Calculated properties

Calculations on Bi substituting for Ge (site 5 of 5) in SiGe5N8 (Pm) (1 in 10) with DFT (r2SCAN) yield a lattice constant a of 8.073 Å, a lattice constant b of 3.100 Å, a lattice constant c of 8.102 Å, a mean distance from the doped site to its 4 nearest neighbours of 2.137 Å and a change in volume per atom of 4.886 %. Calculations on wurtzite SiGe (P63mc) with DFT-PBEsol yield a lattice constant a of 3.900 Å, a lattice constant c of 6.444 Å, a density of 3.940 g/cm³, a mean distance to the nearest neighbour of 2.394 Å and a mean distance from Si to its 4 nearest neighbours of 2.398 Å.